Calculated properties

* gas-phase ion-pair formation e⁻ + Zn(NHMe) → Zn⁺ + NHMe⁻ + e⁻: ωB97M-V//ωB97X-D3(BJ) (remark: not checked against measurements) E_th (thermochemical, 0 K) 9.65 eV
* the gas-phase dissociative ionization e⁻ + SiEt3Cl → SiEt3 + Cl⁺ + 2 e⁻: r2SCAN-D4//ωB97X-D3(BJ) (remark: not checked against measurements) E_th (thermochemical, 0 K) 18.00 eV
* gas-phase ion-pair formation e⁻ + SiF3(hfac) → SiF3⁺ + hfac⁻ + e⁻, hfac: hexafluoroacetylacetonato: r2SCAN-D4//ωB97X-D3(BJ) (remark: not checked against measurements) E_th (thermochemical, 0 K) 9.65 eV
* the gas-phase ion-pair formation e⁻ + AcOnBu → CH3CH2CH2CHOC(O)CH3⁺ + H⁻ + e⁻, parent molecule: butyl acetate: PBE0-D3(BJ)//ωB97X-D3(BJ) (remark: not checked against measurements) E_th (thermochemical, 0 K) 9.94 eV